First-principles data

Hf6Zr2C4N (space group C2/m) by PET-MAD-S 1.6 (machine-learned potential) → E_form -1.0 eV/atom
MoS4Te2W2, neutral antisite Mo on the Te sublattice (next to 1 Mo and 2 W) in a sheet, pure-element reservoirs, 27-atom supercell by r2SCAN meta-GGA → formation energy E_f 3.8 eV
CGeSi2 (space group C2), (1 0 0) slab, 6.9 Å thick film by r2SCAN meta-GGA → calculated bandgap 0.5 eV
Co7Ge6Zr4 (space group Im-3m), Fe incorporated on the Ge sublattice, substituted fraction x = 1/12 by r2SCAN+rVV10 → energy of substitution 1.8 eV
CeCu2Mg (space group P6_3/mmc), (10-10) slab, 11.8 Å thick film by GGA-PBEsol → calculated bandgap 0.0 eV
CaO3Sr2 (space group P-3m1) by HSE06 hybrid DFT → calculated largest E_g near the Fermi energy 4.867 eV, calculated ε(lowest unoccupied) − ε(highest occupied) 4.867 eV
FrAt (space group Pm-3m), (110) surface, 16.5 Å film by GGA-PBEsol → γ_surf 0.1 J m-2
AuCaGeZn2 (space group I4mm), neutral antisite Ge on the Au sublattice, simulation box of 25 atoms by MGGAC → electronic density of states near the Fermi level (within about 0.4 eV) 0.276 states/eV per atom